Simulation summary

Compound; System; Method; Remark; Highest harmonic vibrational frequency of the defect atoms (host fixed) [cm⁻¹]; q_Bader of that F [e]
fluorine-on-oxygen substitutional defect in InGaZnO4 (amorphous, low density, 4.75 g/cm³); net charge +1, twofold-coordinated fluoride, Ga–F = 1.91 Å, In–F = 2.21 Å; r2SCAN; a learned potential made the glass; 399; -0.78